DFT results

With r²SCAN, we obtain for rhombohedral W7Co6 (R-3m) a volume-normalized absorption cross section of a small nanosphere in water (400–700 nm) of 9.5 μm²/μm³ and a volume-normalized absorption cross section of a small nanosphere in water (700–1350 nm) of 2.9 μm²/μm³.

With r²SCAN, we obtain for tetragonal ordered Mg7In0.5Al0.5 (P4/mmm) a volume-normalized absorption cross section of a small nanosphere in water (400–700 nm) of 5.2 μm²/μm³ and a volume-normalized absorption cross section of a small nanosphere in water (700–1350 nm) of 1.2 μm²/μm³.

With r²SCAN, we obtain for Ca2Au2InAl3 (Cm) a volume-normalized absorption cross section of a small nanosphere in water (400–700 nm) of 12 μm²/μm³ and a volume-normalized absorption cross section of a small nanosphere in water (700–1350 nm) of 6.4 μm²/μm³.

With r²SCAN, we obtain for tetragonal Sc4Mg3Pd (P4/mmm) a volume-normalized absorption cross section of a small nanosphere in water (400–700 nm) of 26 μm²/μm³ and a volume-normalized absorption cross section of a small nanosphere in water (700–1350 nm) of 7.6 μm²/μm³.

Calculations on hexagonal Pt2ZrAl (P63/mmc) with r²SCAN yield a volume-normalized absorption cross section of a small nanosphere in water (400–700 nm) of 9.7 μm²/μm³ and a volume-normalized absorption cross section of a small nanosphere in water (700–1350 nm) of 7.2 μm²/μm³.

Calculations on tetragonal Ca2Pd3ZnAs4 (P-4m2) with r²SCAN yield a volume-normalized absorption cross section of a small nanosphere in water (400–700 nm) of 22 μm²/μm³ and a volume-normalized absorption cross section of a small nanosphere in water (700–1350 nm) of 8.2 μm²/μm³.

Calculations on monoclinic Sc6C2O2N (C2/m) with r²SCAN yield a volume-normalized absorption cross section of a small nanosphere in water (400–700 nm) of 15 μm²/μm³ and a volume-normalized absorption cross section of a small nanosphere in water (700–1350 nm) of 10 μm²/μm³.

Calculations on MgAl5 (P-6m2) with r²SCAN yield a volume-normalized absorption cross section of a small nanosphere in water (400–700 nm) of 2.0 μm²/μm³ and a volume-normalized absorption cross section of a small nanosphere in water (700–1350 nm) of 0.60 μm²/μm³.